Calculated properties

crystal & case & theory & isotropic HFCC for ¹³C [MHz] & anisotropic ¹³C HFC A$_{aniso}$ (A∥ = A$_{iso}$ + 2A_aniso) [MHz] & local spin population from Voronoi analysis [electrons] & spin-up minus spin-down s occupation in the atom's PAW sphere [electrons] & PAW-sphere p spin population of the atom [electrons] \\
\hline
4H-silicon carbide & Mg on the Si site (Mg$_{Si}$), 4H polytype, charge -1, spin 1/2, on the quasi-cubic site of Si, about Cs symmetry, nucleus: C with 4 Si at 1.88 to 1.89 Å, 2.97 Å from the atom with the most spin, mean of 2 alike & HSE06 hybrid DFT & 2.61 & 1.72 & 0.012 & 0.001 & 0.007 \\